Calculated properties

[hybrid DFT (HSE06)] ScPtIn2 intermetallic [No. 139], (100)-oriented surface, 9.0 Å thin film (remark: doubtful: it includes the strain energy of another functional's geometry): specific surface energy = 1.0 J m⁻²
[DFT (r2SCAN)] Ti10Si7 (titanium silicide) [No. 162], neutral native silicon interstitial, supercell of 34 atoms: density of electronic states g(E) within roughly 0.4 eV on either side of the Fermi level = 0.615 states/eV per atom